crystal & case & functional & remark & result \\
\hline
clean (001)-oriented C54 TiSi₂ surface & I atom (bonded to Ti, and to Ti of the surface; one of 4 alike) of intact adsorbed TiI4, adsorption density 0.64 nm⁻² & PBEsol ΔSCF on r2SCAN+rVV10 geometries & not checked against measurements; the thin slab distorts; the surface is metastable, as it has a lower form; partly dissociated, with a bond stretched by over 18% & core-level I 3d5/2 binding-energy shift (relative to I bonded to Ti in gaseous titanium tetraiodide, after adding the adsorbate-free surface's work function) -2.68 eV \\
bare NiSi(010), in the setting Pnma, whose b is the shortest axis & I atom (bonded to Hf, and to Ni and Si of the surface) of intact adsorbed HfI4, coverage 0.89 per nm² & r2SCAN ΔSCF on r2SCAN+rVV10 geometries & not checked against measurements; the thin slab distorts; the surface is metastable, as it has a lower form; partly dissociated, with a bond stretched by over 18%; at best metastable, as a reacted form is lower & ΔBE(I 3d5/2) vs. I bonded to Hf in HfI₄(g) (adsorbate-free surface work function Φ added) -2.30 eV; I 3d5/2 BE shift, initial-state part (adsorbate-free surface WF added, reference: I bonded to Hf in gas-phase HfI₄) 0.28 eV; electronic relaxation part of the work-function-corrected iodine 3d5/2 XPS shift vs. I attached to Hf in HfI₄ vapour (Φ of the adsorbate-free surface added) -2.58 eV \\